Calculated properties

Crystal & System & Functional & Remark & Result \\
\hline
two-atom system of uncharged Zn and Te in free space & most stable electronic state found, E = 0 for the dissociated atoms & scalar-relativistic LDA & not checked against measurements & interaction energy (0.3 Å apart) 9464.4 eV; interaction energy (0.35 Å apart) 6357.8 eV; interaction energy (0.4 Å apart) 4474.2 eV; interaction energy (0.45 Å apart) 3175.3 eV; interaction energy (0.5 Å apart) 2260.9 eV; interaction energy (0.6 Å apart) 1234.4 eV \\
two-atom system of uncharged Ne and S in free space & most stable electronic state found, E = 0 for the dissociated atoms & scalar-relativistic CCSD(T) & not checked against measurements & interaction energy (0.1 Å apart) 11834.1 eV; interaction energy (0.125 Å apart) 8310.7 eV; interaction energy (0.15 Å apart) 6136.4 eV; interaction energy (0.2 Å apart) 3634.1 eV; interaction energy (0.25 Å apart) 2290.4 eV; interaction energy (0.3 Å apart) 1518.2 eV \\